## reaction Ru(tmm)(CO)₃* → Ru(CO)₃* + tmm* on Ru(10-15) precovered with 8.9 O per nm², 1.69 nm² cell, tmm: trimethylenemethane
harmonic transition-state theory on rev-vdW-DF2 results
remark: this method missed its lab check on clean surfaces' barriers; the layer has a lower arrangement that the search missed; the layer rearranges into a higher form than its reference, and a lower one may exist; the search may have missed a lower arrangement of the layer; may be too fast, as any rise to the separated fragments isn't counted
log10 of the reactive uptake coefficient at 300 °C, excluding site blocking by the layer: 0.0

## splitting of surface-bound CH₃CH₂I into surface-bound CH₂CH₂I and H on the molybdenum (110) surface already carrying 2.3 ethylcyclopentadienyl ligands per square nanometer, 1.75 nm² cell
harmonic transition-state theory on rev-vdW-DF2 results
remark: this method missed its lab check on clean surfaces' barriers; the path may rise further; any barrier to entering the layer is left out; only an estimate, as no saddle converged; may be too fast, as any rise to the separated fragments isn't counted; a reactant or product has no intact minimum; further bonds break past the saddle
log10 of the reactive uptake coefficient at 300 °C, excluding site blocking by the layer: -0.3